{"formula": "bare Mo(110) surface", "case": "C atom (in C14H20HfO; bonded to 2 C and Hf, and to Mo of the surface) of reacted Hf(MeCp)2Me(OMe) (rearranged), coverage = 0.65/nm2", "xc": "RPBE ΔSCF on r2SCAN+rVV10 geometries", "remark": "not checked against measurements; other products may be lower", "core-level C 1s binding-energy shift (relative to C bonded to H, 2 C and Hf in gaseous Hf(MeCp)2Me(OMe), a mean over 4 such atoms, after adding the adsorbate-free surface's work function) [eV]": -1.99}
{"formula": "hydroxyl-covered monoclinic ZrO2(-111) with a bridging OH density of 4.5 × 10¹⁴ cm⁻²", "case": "C atom (bonded to H, 2 C and Pt; one of 3 alike) of intact adsorbed Pt(MeCp)Me3, coverage = 0.75/nm2", "xc": "PBEsol ΔSCF on r2SCAN+rVV10 geometries", "remark": "not checked against measurements", "core-level C 1s binding-energy shift (relative to C bonded to H, 2 C and Pt in gaseous Pt(MeCp)Me3, a mean over 3 such atoms) [eV]": -0.73}
{"formula": "Si0.5Ge0.5(100) with all dimers as OH–Si–Ge–H, alternating in orientation along the row", "case": "C atom (in C2H5Zn; bonded to 2 H, C and Zn) of reacted ZnEt2 (split into C2H5Zn (on Ge and O) and C2H5 (on Si)), coverage = 0.82/nm2", "xc": "HSE06 ΔSCF on r2SCAN+rVV10 geometries", "remark": "not checked against measurements; one random arrangement of the alloy; other products may be lower", "core-level C 1s binding-energy shift (relative to C bonded to 2 H, C and Zn in gaseous ZnEt2) [eV]": -1.17}
{"formula": "bixbyite-phase Y2O3(111) after hydroxylation, with 3.1 OH/nm² in bridging positions", "case": "C atom (in C5H7O2; bonded to 3 H and C; one of 2 alike) of reacted acetylacetone (enol) (split into C5H7O2 (on Y) and H (on O)), coverage = 0.52/nm2", "xc": "HSE06 ΔSCF on r2SCAN+rVV10 geometries", "remark": "not checked against measurements; other products may be lower", "core-level C 1s binding-energy shift (relative to C bonded to 3 H and C in gaseous Hacac, a mean over 2 such atoms) [eV]": -1.50}